Compound; Symmetry; System; Functional; Remark; Result
Zn2Cd4SeTe5; Pmm2; +1.6% biaxial strain parallel to (010); Stillinger-Weber (force field); -; "energy relative to the unstrained cell 4.221 meV/atom; mean in-plane stress, positive in tension 1.345 GPa"
ordered Hg0.5Zn0.5Te; P3m1; -; DFT-PBE; -; volume 33.1 Å³/atom
TiRe3S4Te4; R3m; -; PET-MAD-S 1.6 (machine-learned potential); -; volume 21.9 Å³/atom
InB3N4; P-43m; -; DFT (LDA); doubtful; hole mass (harmonic mean over directions) 1.020 m_e